DFT results

* Ca2GeSiN4 in I-4, P on Si's site: HSE06 transition level above valence band (+1/-1) 3.77 eV, transition level below conduction band (+1/-1) 1.23 eV, transition level above valence band (-1/-2) 4.72 eV, transition level below conduction band (-1/-2) 0.28 eV, transition level above valence band (-2/-3) 4.91 eV, transition level below conduction band (-2/-3) 0.09 eV
* HgCd2Te2Se in Cmc21, vacancy on the selenium sublattice, in the growth that favours it most: r²SCAN+rVV10 with HSE06 band edges formation energy with Fermi level in mid gap 1.25 eV
* orthorhombic LaScO3, La/Sc site exchange, charge: 0: r²SCAN energy to exchange two nearby atoms 3.28 eV
* Be2SeS in I-42d, chlorine atom occupying a sulfur lattice site: r²SCAN with HSE06 band edges transition level above valence band (+1/-1) 3.46 eV, transition level below conduction band (+1/-1) 0.24 eV
* 3R-WS2 in R3m, interstitial W: r²SCAN+rVV10 with HSE06 band edges (remark: further charges may be stable) transition level above valence band (+2/+1) 0.34 eV, transition level below conduction band (+2/+1) 1.27 eV, transition level above valence band (+1/0) 0.89 eV, transition level below conduction band (+1/0) 0.72 eV
* InGaZnO4 in P2/m, nitrogen atom occupying an oxygen lattice site next to an aluminum atom occupying a gallium lattice site, an ordered alloy: r²SCAN (remark: Al_Ga–N_O(+5) may not be converged; Al_Ga–N_O(+4) has rearranged away from the named sites; Al_Ga–N_O(+4) may not be converged) transition level above valence band (+5/+4) -0.74 eV
* wurtzite-stannite Cu2HgGeS4 in Pmn21, (110)-oriented surface, top layer HgS, then CuS: r²SCAN tensile surface stress averaged over directions -0.4 N/m
* C14H10N6S4Zn in P21212, vacancy on the nitrogen sublattice, site 4c at 0.11 0.05 0.4: DD-RSH-CAM (remark: further charges may be stable) transition level above valence band (+1/0) 2.79 eV, transition level below conduction band (+1/0) 1.46 eV
* NaCuTiS3 in Pnma, Mg on Na's site, in the growth that favours it most: r²SCAN with HSE06 band edges (remark: further charges may be stable) formation energy with Fermi level at valence band top (charge +1) 0.10 eV
* ZnIn4P4S in R3m, (01-120)-oriented surface, top layer ZnIn4P4S, then ZnIn4P4S, from the bulk band edges: r²SCAN+rVV10 electron affinity 4.2 eV
* hexagonal La2O3, vacancy on the lanthanum sublattice next to an yttrium atom occupying a lanthanum lattice site: HSE06 (remark: shallow levels aren't counted) lowest stable charge -3 e
* ZrCuSiAs-type LaMnAsO in P4/nmm, (101) surface, ending in La over MnO, from the bulk band edges: r²SCAN electron affinity 1.7 eV
* ZnNiPdF6 in P-31c, (10-10)-oriented surface, top layer ZnF2 (out of ZnNiF4), then NiF2 (out of ZnNiF4) and Pd2F4: r²SCAN+U filled surface states above valence top 0.22 eV, empty surface states below conduction bottom 0.61 eV, tensile surface stress averaged over directions 0.8 N/m
* TiAu4 in I4/m, (101) surface, ending in half a plane of Ti over Au: r²SCAN outer atoms move out from slab middle (Ti) -0.43 Å
* NASICON-type RbSn2(PO4)3, vacancy on the rubidium sublattice, site 3a at 0 0 0, in the growth that favours it most: r²SCAN with HSE06 band edges (remark: further charges may be stable) formation energy with Fermi level in mid gap 0.29 eV
* BaSrZnAs2 in Cmc21, (100)-oriented surface, top layer BaSrZnAs2, then BaSrZnAs2, from the bulk band edges: HSE06 electron affinity 2.6 eV
* stannite CuZn2InSe4, antisite copper on the zinc sublattice: r²SCAN with HSE06 band edges transition level above valence band (0/-1) 0.68 eV, transition level below conduction band (0/-1) 0.76 eV
* alpha-quartz SiO2 in P3221, vacancy on the oxygen sublattice next to a fluorine atom occupying an oxygen lattice site: r²SCAN (remark: F_O–v_O(+3) may not be converged) transition level above valence band (+3/+1) 1.07 eV
* corundum (Al2O3), magnesium atom occupying an aluminum lattice site next to a fluorine atom occupying an oxygen lattice site: HSE06 (remark: shallow levels aren't counted) highest stable charge 1 e, lowest stable charge -2 e
* Mg2GeSe4 in Pnma, Pr on Mg's site, site 4c at 0.23 0.25 0.5, in the growth that favours it most: r²SCAN with HSE06 band edges formation energy with Fermi level at valence band top (charge +1) -0.51 eV, formation energy with Fermi level at valence band top (charge -1) 3.73 eV, formation energy with Fermi level at valence band top (charge -2) 6.29 eV, formation energy with Fermi level at valence band top (charge -3) 8.75 eV
* CaCu2O4 in I41/a, vacancy on the copper sublattice, in equilibrium with the phases into which the crystal would decompose: r²SCAN with HSE06 band edges (remark: further charges may be stable) formation energy with Fermi level at valence band top (charge +2) 1.26 eV, formation energy with Fermi level at valence band top (charge +1) 2.00 eV, formation energy with Fermi level at valence band top (charge 0) 4.03 eV, formation energy with Fermi level at valence band top (charge -1) 5.93 eV, formation energy with Fermi level at valence band top (charge -2) 8.88 eV, formation energy with Fermi level at valence band top (charge -3) 11.46 eV
* LaIr2 in Fd-3m, (100) surface, ending in La over 2 Ir: r²SCAN work function 2.8 eV
* Si2N2O in Cmc21, P on Si's site: PBE0 (remark: some electrons of P_Si(-3) may be the host's own) transition level above valence band (-1/-3) 6.41 eV
* RbAuBr4 in P21/c, interstitial Br, in equilibrium with the phases into which the crystal would decompose: r²SCAN+rVV10 with HSE06 band edges formation energy with Fermi level at valence band top (charge +1) 0.40 eV, formation energy with Fermi level at valence band top (charge 0) 1.49 eV, formation energy with Fermi level at valence band top (charge -1) 3.26 eV